Simulation summary

Within LC-ωPBE-D3(BJ)/SMD//B3LYP-D4, acidic Si–O hydrolysis (cluster: SiH(GeH3)2-OH, model for: SiGe, etchant: aq. H3O⁺) (explicit solvation by 3 further H2O, 1 mol dm⁻³ etchant, by an associative mechanism) (remark: this method missed its lab check; probably too high, as the hydronium must stay beside the bond) is found to have a free energy of activation ΔG_act (25 °C, max. rise from reactants or any prior minimum) of 54.5 kJ mol⁻¹ and a base-10 logarithm of the per-bond Eyring rate in s⁻¹ at 25 °C and an etchant concentration of 1 mol L⁻¹ of 3.2.
Within G0W0@ωB97X-D3(BJ)//ωB97X-D3(BJ), gaseous CuCl(N2) (name: chloro(dinitrogen)copper) (remark: not checked against measurements) is found to have an E_B of occupied level 7 (numbered from the HOMO, degenerate levels grouped) of 18.5 eV, an E_B of occupied level 8 (numbered from the HOMO, degenerate levels grouped) of 21.8 eV, an E_B of occupied level 9 (numbered from the HOMO, degenerate levels grouped) of 23.1 eV and an E_B of occupied level 10 (numbered from the HOMO, degenerate levels grouped) of 36.7 eV.
the reaction HfHCp(NH)Cl* → HfCp(NH)Cl* + H* on Hf/N-terminated HfN(100) was studied in optB88-vdW//rev-vdW-DF2 (remark: the same calculation in rev-vdW-DF2 missed its lab check), where its activation barrier relative to the adsorbed reactant equals 0.73 eV.
Sn at the Hf position neighboring La at the Hf position (SnHf–LaHf) in monoclinic HfO2 (charge 0, spin 1/2, about C1 symmetry, nucleus: O with 1 Sn at 2.00 Å, 1 Hf at 2.09 Å, 1 O at 2.14 Å and 1 La at 2.41 Å, 2.14 Å from the atom with the most spin) was studied in r2SCAN on HSE06 geometries, where its C_Q(¹⁷O) equals 5.67 MHz and its Voronoi spin population of the atom equals 0.365 electrons.
Within DFT (r2SCAN), an As vacancy near the interface of pseudomorphic Al0.25Ga0.75As on GaAs(001) (6.4 Å into the GaAs from interface 1, at a site bonded to 4 Ga) (remark: one site in one model; shallow levels aren't counted; the defect moves or rebonds away from this site) is found to have an energetically favoured charge state with E_F at the top of the GaAs valence band of 1 e and a thermodynamically stable charge state at E_F = E_CBM in GaAs of -3 e.
Al-doped ferroelectric orthorhombic ZrO2 (Pca2_1) with 12.5% of the cations substituted, the dopants clustered on neighboring sites and charge-compensating vacancies on 3.12% of the O sites (lowest unconstrained ferroelectric switching pathway identified for 32 f.u., Zr28Al4O62 supercell, zero external stress) was studied in DFT-LDA (remark: not checked against measurements), where its activation barrier for ferroelectric switching equals 32.0 meV per formula unit.
the product-complex minimum on the gas-phase potential energy surface for the protolysis CrO2Cl2 + N2H4 → CrO2(NH2NH)Cl + HCl (multiplicity = 1) was studied in ωB97X-D3(BJ) (remark: spin-contaminated), where its distance between the Cr and Cl atoms whose bond is broken in the reaction equals 3.89 Å, its Cr-Cl Mayer bond order (bond broken by the reaction) equals 0.03, its distance between the H and N atoms whose bond is broken in the reaction equals 2.97 Å, its H-N Mayer bond order (bond broken by the reaction) equals 0.00, its Cr-N internuclear distance for the bond formed in going from reactants to products equals 1.91 Å and its Mayer bond index of the Cr-N bond that the reaction creates equals 0.66.
Al at the C position (AlC) in 4H-SiC (P63mc) (C_k site, net magnetic moment 0 μB when the charge is +5 and 1 μB when it is +4) was studied in hybrid DFT (HSE06) (remark: it has rearranged away from the named sites; an unsure charge correction), where its ΔQ in the one-dimensional configuration coordinate diagram (+5/+4) equals 1.09 amu^½ Å and its maximum atomic displacement between charge states +5 and +4 equals 0.12 Å.